compound  symmetry  method  theoretical band gap [eV]
magnesium cadmium zinc telluride (MgCd5ZnTe7)  R3m  DFT-HSE06  1.7